According to DD-r²SCAN, C on O's site in HfO2 (Pca21) (on the O site with 4 Hf neighbours at a mean 2.18 Å, net spin 1 μB at charge +5 and 0 μB at charge +4) (remark: it has rearranged away from the named sites; one charge is never the lowest (negative U); an unsure charge correction; a lower structure may be missing; such barriers missed their lab check, and real ones can be far lower) has an Eb,n (classical, CC diagram, q = +5 before capture) of 2.28 eV, a ΔEb for e⁻ capture (Marcus), initial charge state +5 of 1.51 eV, a ΔEb for hole capture, q = +4 (classical, from potential energy curves along the configuration coordinate) of 0.03 eV and a Marcus barrier for hole capture in charge state +4 of 0.02 eV.

According to HSE06, the Al self-interstitial in α-Al2O3 (μ_tot(q = +2) = 1 μB, μ_tot(q = +1) = 0 μB) (remark: one charge is never the lowest (negative U); from an extrapolated curve; such barriers missed their lab check, and real ones can be far lower) has an Eb,n (classical, CC diagram, q = +2 before capture) of 0.01 eV.

At the HSE06 level, a vacancy of Si next to interstitial H in β-Si3N4 (P63/m) (net spin 1 μB at charge 0 and 0 μB at charge -1) (remark: from an extrapolated curve; such barriers missed their lab check, and real ones can be far lower) shows a ΔEb for hole capture, q = -1 (classical, from potential energy curves along the configuration coordinate) of 0.03 eV and a Marcus barrier for hole capture in charge state -1 of 0.02 eV.

At the HISS level, a Fe substitutional on Si in 3C-SiC (μ_tot(q = +1) = 3 μB, μ_tot(q = 0) = 4 μB) (remark: from an extrapolated curve; such barriers missed their lab check, and real ones can be far lower) shows an Eb,n (classical, CC diagram, q = +1 before capture) of 2.28 eV and a ΔEb for hole capture, q = 0 (classical, from potential energy curves along the configuration coordinate) of 0.10 eV.

According to r2SCAN, a substitutional Au impurity neighboring Mn in an interstitial position in diamond cubic Si (μ_tot(q = 0) = 4 μB, μ_tot(q = -1) = 5 μB) (remark: the carrier changes its orbital on the way; from an extrapolated curve; such barriers missed their lab check, and real ones can be far lower) has a ΔEb for hole capture, q = -1 (classical, from potential energy curves along the configuration coordinate) of 1.78 eV.